Ho2Zn(SO4)2(TeO3)2(001) slab (P-1), a half layer of Zn termination above O | r2SCAN | surface energy γ: 0.61 J/m^2
PtCu4(101) slab (I4/m), Cu termination above Cu and Pt | r2SCAN | surface energy γ: 1.75 J/m^2
Tm2Al3Si2(001) slab (C2/m), Si termination above Tm | r2SCAN | surface energy γ: 1.31 J/m^2
Bi2GaO5(001) slab (C2/c), Bi termination above O | r2SCAN | surface energy γ: 0.54 J/m^2
K2NiZr2F12·6H2O(100) slab (P2_1/c), F termination above H | r2SCAN+U | surface energy γ: 0.20 J/m^2
BaLa2Te4(130) slab (Cmcm), BaTe termination above 2 Te | r2SCAN+rVV10 | surface energy γ: 0.49 J/m^2
LiCeP4O12 (C2/c), (001) surface, ending in O (out of PO2) over O, PO (out of PO2) and PO | r2SCAN+U | surface energy γ: 0.79 J/m^2
C11b Hf2Cu(103) slab, Hf2Cu termination above Hf2Cu | r2SCAN | surface energy γ: 1.95 J/m^2
C16H14FeN6S4 (P-1), (011) surface, ending in S over C, H, HS, H, N, C, C2H, H, N and C4H | r2SCAN+rVV10 | surface energy γ: 0.20 J/m^2
C9H7BrCuN3O2(111) slab (P-1), OH2 (out of C4O2H4) termination above C4OH2 (out of C4O2H4) and CuC4N2H | r2SCAN+rVV10 | surface energy γ: 0.21 J/m^2
CaHf4S8(0001) slab (R-3m), a half layer of Ca termination above 4 S | r2SCAN | surface energy γ: 0.37 J/m^2
HfVO4(110) slab (C2/m), O termination above O and V | r2SCAN+U | surface energy γ: 0.97 J/m^2
CeNiGa6(102) slab (P4/mmm), Ga termination above 2 Ga | r2SCAN | surface energy γ: 0.98 J/m^2
HoPdIn(10-10) slab (P-62m), a half layer of HoPdIn termination above In | r2SCAN | surface energy γ: 1.33 J/m^2
Ta3Al2C(100) slab (P4_132), a half layer of TaC termination above Al | r2SCAN | surface energy γ: 2.85 J/m^2
SrAg4Sb2(10-14) slab (R-3m), Ag termination above Ag and SrSb2 | r2SCAN | surface energy γ: 0.56 J/m^2
CoIr3(001) slab (C2/m), a half layer of Co termination above Ir | r2SCAN | surface energy γ: 2.94 J/m^2
K-phase YSiO2N (C2/c), (110) surface, ending in N over Si | r2SCAN | surface energy γ: 1.55 J/m^2
Ba2ZnS3(101) slab (Pnma), Ba termination above 2 S and BaS | r2SCAN+rVV10 | surface energy γ: 0.69 J/m^2
alpha-AlF3 (R-3c), (10-14) surface, ending in F over AlF | r2SCAN | surface energy γ: 1.17 J/m^2
Sr3In(BO3)3 (R-3), (11-20) surface, ending in SrO over Sr | r2SCAN | surface energy γ: 0.98 J/m^2
β-Mg2P2O7 (C2/m), (110) surface, ending in 2 O over Mg | r2SCAN | surface energy γ: 0.59 J/m^2
TiTa5C4(001) slab (C2/m), a half layer of Ta termination above Ta and C | r2SCAN | surface energy γ: 3.12 J/m^2
Bi2O3 (bismuth oxide) (P-42_1c), (101) slab, Bi termination above O | r2SCAN | surface energy γ: 0.37 J/m^2
La4N2Se3(110) slab (C2/c), Se termination above La | r2SCAN+rVV10 | surface energy γ: 0.97 J/m^2
Yb2MgSi2(201) slab (P4/mbm), Si termination above Yb | r2SCAN | surface energy γ: 1.10 J/m^2
AuPS4 (P-1), (101) surface, ending in S over 2 S | r2SCAN+rVV10 | surface energy γ: 0.12 J/m^2
PdSiS3 (C2/m), (100) surface, ending in S over S and Pd | r2SCAN+rVV10 | surface energy γ: 0.17 J/m^2
Tb2Rh3Sn5(100) slab (Cmc2_1), Tb2Rh3Sn5 termination above Tb2Rh3Sn5 | r2SCAN | surface energy γ: 1.20 J/m^2
CdO (Fm-3m), (100) surface, ending in CdO over CdO | r2SCAN | surface energy γ: 0.77 J/m^2; vs experimental value: CdO (Fm-3m): mean surface energy 0.5 J/m² (rough surface enthalpy from heat of dissolution of powder, heat of solution calorimetry)
SO3 (sulfur trioxide) (P2_1/c), (100) slab, a half layer of O termination above a half layer of S, a half layer of O, a half layer of S, a half layer of O and 2 O | r2SCAN+rVV10 | surface energy γ: 0.20 J/m^2
BiAl2S4(100) slab (P4/nnc), 2 S termination above BiAl2 | r2SCAN | surface energy γ: 0.29 J/m^2